DFT results

- rhombohedral B4In3O12Tl (space group No. 167): r²SCAN+rVV10 energy of the next band above the CBM at the same k-point, relative to the CBM 1.58 eV, closest approach in energy of the top valence band to the next lower band around the VBM 0.00 eV, lowest hole effective mass in any crystal direction 1.81 m_0, hole effective mass in the heaviest direction 3.87 m_0, splitting between the spin-up and spin-down valence band maxima 0.00 eV, splitting between the top two valence bands at the VBM 0.00 eV